Calculated properties

compound; space group; theory; remark; result; experiment
P2_1/c Ag2SiS3(10-1) with an I4_1/amd Sn(101) overlayer; -; r2SCAN+rVV10 with HSE06 band edges; this method failed a lab check: a barrier's change between two metals on one substrate; "electron barrier 0.418 eV; hole barrier 2.09 eV"; -
Fd-3m Mg2GeO4(111) on P63/mmc MoSe2(0001); -; r2SCAN+rVV10 with HSE06 band edges; -; "valence offset (film less substrate) -4.29 eV; conduction offset (film less substrate) -0.440 eV"; -
FeB-type hafnium monoboride; Pnma; r2SCAN+rVV10; -; "density 12.25 g/cm³; energy above competing phases 8 meV/atom; cohesive energy 7.33 eV/atom; states at Fermi level 0.37 per eV per atom"; density = 12.19 g/cm³ (orthorhombic)
F-43m LiZnP(110) on R32 Ga7Te10(01-12); -; r2SCAN+rVV10; -; "work of separation 0.590 J/m²; shortest distance across 2.38 Å; interface dipole -1.23 eV"; -
P63/mmc Ti3Al(10-10) on F-43m AlSb(110); -; r2SCAN+rVV10; this method failed a lab check: work of separation; work of separation 2.14 J/m²; -
RuAl(110) on scheelite-type LiYF4(101); -; r2SCAN+rVV10; this method failed a lab check: a work of adhesion's change between two substrates; "work of separation 0.490 J/m²; work of adhesion (at most twice the metal's surface energy) 0.489 J/m²; contact angle 145 degrees"; -
Pm-3m ScPt3(100) on P4_2/mnm CrO2(100); -; r2SCAN+rVV10; -; "work of separation 3.24 J/m²; shortest distance across 1.96 Å; contact potential -2.06 eV"; -
Fm-3m Ag(111) on P4/mbm KAlF4(001); -; r2SCAN+rVV10; -; "shortest distance across 3.29 Å; interface dipole 0.656 eV"; -